Calculated properties

Compound  Space group  Case  Theory  Remark  Result
bare Rh(111) slab  -  surface Rh atom (bonded to 9 Rh, and to N of the adsorbate; 0.1 Å above the adsorbate-free surface's top heavy atom) beside intact adsorbed tBuNH2, adsorbed at a surface density of 1.01 × 10¹⁴ per cm²  r²SCAN on r²SCAN+rVV10 geometries  -  atoms-in-molecules (AIM) charge on Rh in the ground state 0.10 e; Bader charge of Rh with the core hole (hole charge included) -0.02 e
an extra Rh atom in amorphous TiO2  -  charge +3, mean over cells  r2SCAN meta-GGA  a learned potential made the glass  Bader net charge q_B of Rh at the top of the migration barrier 1.29 e; total magnetization at the diffusion saddle point 0.0 Bohr magnetons; d_NN(Rh) at the migration transition state 1.92 angstrom; host strain energy at the saddle point of the hop 5.44 eV
molybdenum mononitride  Pnma  interstitial Rh (Rhᵢ) diffusion, a > c > b  r2SCAN meta-GGA  -  net atomic charge of Rh from Bader analysis, lowest-energy state 0.12 e; magnetic moment of the rhodium atom in the minimum-energy configuration 0 Bohr magnetons; ΔV_rel (ground state) 20.3 Å³; closest Rh-N contact in the lowest-energy structure 1.91 angstrom; closest Rh-Mo contact in the lowest-energy structure 2.42 angstrom
tantalum nitride  P6̄2m  interstitial Rh (Rhᵢ) diffusion  r2SCAN meta-GGA  -  Bader atomic charge of rhodium in the transition-state configuration -0.46 e; transition-state rhodium magnetic moment 0.03 Bohr magnetons; relaxation volume ΔV_rel at the transition state 19.7 Å³; shortest Rh–N separation in the transition-state geometry 1.94 angstrom; shortest Rh–Ta separation in the transition-state geometry 2.16 angstrom